| crystal | space group | system | method | result |
|---|---|---|---|---|
| GeSb2Se4 | R-3m | ε_biax = +0.75% in the (0001) plane | DFT (PBEsol) | E(ε) − E(0) 0.035 meV/atom; average in-plane normal stress (+ tensile, − compressive) 0.115 GPa |
| BiSb3Te6 | R3m | ε_biax = -0.5% in the (0001) plane | PBE+D3(BJ) | E(ε) − E(0) 0.377 meV/atom; average in-plane normal stress (+ tensile, − compressive) -0.368 GPa |
| ordered Ta0.5Nb0.5N | Pmm2 | ε_biax = +1.2% in the (100) plane | PET-MAD-S 1.6 (machine-learned potential) | E(ε) − E(0) 6.041 meV/atom; average in-plane normal stress (+ tensile, − compressive) 7.393 GPa |
| ordered In0.5Ga0.5AlO3 | Cm | -1% [100] uniaxial strain | DFT (PBE) | E(ε) − E(0) 0.249 meV/atom; tension-positive uniaxial stress -0.534 GPa |
| Pb3ZrTi2O9 | Pmm2 | -1% biaxial strain in the (001) plane | r2SCAN meta-GGA | E(ε) − E(0) 1.230 meV/atom; average in-plane normal stress (+ tensile, − compressive) -1.403 GPa |
| ordered W0.5Mo0.5O3 | P4/nmm | ε_biax = +1% in the (110) plane | DFT (PBEsol) | E(ε) − E(0) 2.813 meV/atom; average in-plane normal stress (+ tensile, − compressive) 3.485 GPa |
| TaNbCN | P3m1 | +2.4% biaxial strain in the (0001) plane | PET-MAD-S 1.6 (machine-learned potential) | E(ε) − E(0) 22.22 meV/atom; average in-plane normal stress (+ tensile, − compressive) 13.10 GPa |
| In3ScO6 | R3 | -2.25% (0001) biaxial strain, out-of-plane dimension fixed | DFT (PBEsol) | E(ε) − E(0) 19.46 meV/atom; average in-plane normal stress (+ tensile, − compressive) -11.09 GPa |